Calculated properties

formula  space group  case  functional  remark  result
Sr2Cu4GeAs3  P-4m2, #115  neutral Ge_As center (5-fold site), 30-atom cell, μi = μi(pure element)  N12  doubtful: it includes the strain energy of another functional's geometry  formation energy E_f 0.72 eV
Mn3PtS8  R-3m, #166  nanosheet, 2 layers thick  r2SCAN meta-GGA  -  reciprocal of the direction-averaged inverse hole effective mass 0.708 m0; largest local spin magnetic moment μ_spin 3.129 μB
ScSnTe  P4/nmm, #129  -  r2SCAN meta-GGA  -  D(E) averaged from about 0.2 eV below to about 0.2 eV above EF 0.453 states/eV per atom
Sn2Ge2S3Se5  Pm  sheet, 1 layer  PBEsol+D3(BJ)  doubtful  EA 5.65 eV
Ni2Si  Pmmn, #59  neutral Ni_Si center, supercell size: 36 atoms, chemical potential limit: Si-rich  HSE06 hybrid DFT  doubtful: it includes the strain energy of another functional's geometry  formation energy E_f 3.77 eV
ordered Mg0.4Cd0.2Zn0.4S  I-4m2, #119  -  HSEsol  -  calculated direct band gap 3.245 eV; reciprocal of the direction-averaged inverse hole effective mass 0.542 m0
Sr4SbAsBr2  I-4m2, #119  -  r2SCAN meta-GGA  -  E_form -1.83 eV/atom
Mg9LaSc2  C2/m, #12  neutral V_Mg center (10-fold site), supercell of 36 atoms  r2SCAN meta-GGA  -  average outward breathing displacement of the defect's nearest neighbours -0.053 Å; greatest distance moved by any host atom 0.364 Å
Na3Sr2CaSb2Bi  Amm2  neutral Bi vacancy, 36-atom cell, from the pure elements  vdW-DF2  doubtful: it includes the strain energy of another functional's geometry  formation energy E_f 3.08 eV
(110) RuPtNiAl3 surface  P4mm, #99  thickness t = 8.6 Å  DFT (PBEsol)  -  surface formation energy 1.79 J m-2
(100) Ni7Al surface  I4/mmm, #139  thickness t = 5.2 Å  r²SCAN+rVV10  -  work function 4.92 eV
Pt3Ag5  R-3m  Au substituting for Ag (site 1 of 3), 1 in 20  HSE06 hybrid DFT  -  substitution energy 0.00 eV
GeSb2S4  R3m  under -0.8% of biaxial strain in the (0001) plane  DFT-LDA  -  calculated max. energy gap near EF 0.276 eV; calculated gap between the highest occupied and lowest unoccupied levels 0.276 eV
BaNi4Ga6  P-6m2, #187  neutral Ba_Ga center (11-fold site), supercell of 33 atoms  HISS  -  D(E) averaged from about 0.4 eV below to about 0.4 eV above EF 0.291 states/eV per atom
TeSO4  Cc, #9  neutral V_O center (site 1 of 4), supercell of 24 atoms  HSE06 hybrid DFT  -  calculated max. energy gap near EF 3.168 eV; calculated gap between the highest occupied and lowest unoccupied levels 3.168 eV
rock-salt GaN  Fm-3m  Cr substituting for Ga, 1 in 27  AM05  doubtful: it includes the strain energy of another functional's geometry  substitution energy -0.33 eV